compound; space group; method; result
Fe6GaNi5; Immm, #71; r²SCAN; "magnetisation 1.70 T; spin polarisation at Fermi level -52 %"
Ag2BaGeS3Se; P1, #1; r2SCAN+SOC; "valence spin splitting 0.00 meV; valence spin splitting coefficient α 0.05 eV Å; conduction spin splitting 0.00 meV; conduction spin splitting coefficient α 0.07 eV Å"
C12H8AgF3N2O4S; P-1; r2SCAN+rVV10; "electron density of states mass 9.3 m_e; effective density of conduction states at 300 K 7.1e+20 per cm³; distance to the next conduction band 0.04 eV; hole density of states mass 19 m_e; effective density of valence states at 300 K 2e+21 per cm³; distance to the next valence band 0.00 eV"
AgAu2Bi; P4/mmm, #123; r²SCAN; "colour CIELAB (L*) 84; colour CIELAB (a*) -1; colour CIELAB (b*) 2; colour CIELAB (C*) 2"
CuMnNp2O8; P-1; r2SCAN+U; net moment 0.08 μB per atom
F9Hg2LiRb3; P-3m1, #164; r²SCAN; "nearest neighbours (Li–F) 2.06 Å; nearest neighbours (Hg–F) 2.19 Å; nearest neighbours (Rb–F) 3.01 Å"
Ca2Si4YZn4; Immm, #71; r²SCAN; states at the Fermi level 0.32 per eV per atom
NaCuO2; C2/m; r2SCAN+SOC; r2SCAN gap with the coupling 0.86 eV
Cl9PRe; P-1, #2; HSE; computed band gap 2.77 eV
Ca2ClF2I; P4mm, #99; HSE; computed band gap 5.11 eV
Rh2NbGa; I4/mmm; r²SCAN; "permittivity at 633 nm (ε1) 15; permittivity at 633 nm (ε2) 24"
Cl8MnRbZn2; P-1, #2; r2SCAN+U+rVV10; "other spins edge below the valence band top 0.09 eV; other spins edge above the conduction band bottom 2.75 eV"